First-principles data

Formula & Space group & Case & Theory & Surface energy [J/m2] & measured \\
\hline
(001)-oriented V surface & Fd$\bar{3}$m & 6.3 Å thick layer & DFT (PBEsol) & 2.91 & V (bcc, Im-3m): mean surface energy = 2.5 J/m² \\